## MgO (space group Fm-3m), B on Mg's site next to Ti on Mg's site, charge +2, spin 1/2, about C1 symmetry, nucleus: Ti with 6 O at 1.97 to 2.15 Å, part of the defect and with the most spin
PBEsol on HSE06 geometries results
remark: not checked against measurements
nuclear quadrupole coupling constant CQ of ⁴⁷Ti: 34.7 MHz

## rutile titanium dioxide, Ru_{Ti}, charge +3, spin 1/2, about Cs symmetry, nucleus: Ti with 6 O at 1.84 to 2.11 Å, 3.09 Å from the atom with the most spin, mean of 2 alike
PBEsol on HSE06 geometries results
remark: not checked against measurements
nuclear quadrupole coupling constant CQ of ⁴⁷Ti: 12.7 MHz

## hafnium oxide (space group No. 29), F_{O}-Ti_{Hf}, charge +2, spin 1/2, on the O site with 3 Hf at a mean 2.10 Å, about C1 symmetry, nucleus: Ti with 6 O at 1.88 to 2.10 Å and 1 F at 2.47 Å, part of the defect, 2.1 Å from the atom with the most spin
HSE06 results
remark: not checked against measurements; the electron may be partly the host's own
nuclear quadrupole coupling constant CQ of ⁴⁷Ti: 45.7 MHz
quadrupolar asymmetry parameter ηQ: 0.14

## antiferrodistortive strontium titanate, Mg_{Ti}-Hᵢ, charge 0, spin 1/2, about C1 symmetry, nucleus: Ti with 6 O at 1.85 to 2.08 Å, 2.02 Å from the atom with the most spin
r²SCAN on HSE06 geometries results
remark: this charge is never the stable one; some of the distortion may be the host's own
nuclear quadrupole coupling constant CQ of ⁴⁷Ti: 14.6 MHz
Voronoi spin population of the atom: -0.030 electrons

## 4H-silicon carbide (space group No. 186), Cl_{C}-Ti_{Si}, 4H polytype, charge -1, spin 1, on the quasi-cubic site of C and the quasi-cubic site of Si, about Cs symmetry, nucleus: Ti with 4 C at 2.05 to 2.47 Å and 1 Cl at 2.37 Å, part of the defect and with the most spin
r²SCAN on HSE06 geometries results
remark: not checked against measurements
nuclear quadrupole coupling constant CQ of ⁴⁷Ti: 35.5 MHz

## HfZrO4 (space group Pc), F on O's site next to Ti on Hf's site, polar orthorhombic phase, Hf and Zr in alternate (001) planes, charge +2, spin 1/2, on the O site with 1 Hf and 2 Zr at a mean 2.11 Å, about C1 symmetry, nucleus: Ti with 6 O at 1.88 to 2.11 Å and 1 F at 2.44 Å, part of the defect, 2.1 Å from the atom with the most spin
r²SCAN on HSE06 geometries results
remark: not checked against measurements
nuclear quadrupole coupling constant CQ of ⁴⁷Ti: 46.8 MHz

## zinc-blende GaP (space group F-43m), Ti on Ga's site, charge 0, spin 1/2, about D2 symmetry, nucleus: Ti with 4 P at 2.42 to 2.43 Å, part of the defect and with the most spin
HSE06 results
remark: not checked against measurements
nuclear quadrupole coupling constant CQ of ⁴⁷Ti: 38.5 MHz
quadrupolar asymmetry parameter ηQ: 0.36

## BN (space group F-43m), Ti on B's site, charge 0, spin 1/2, about D2d symmetry, nucleus: Ti with 4 N at 1.85 Å, part of the defect and with the most spin
PBEsol on HSE06 geometries results
remark: not checked against measurements
nuclear quadrupole coupling constant CQ of ⁴⁷Ti: 37.6 MHz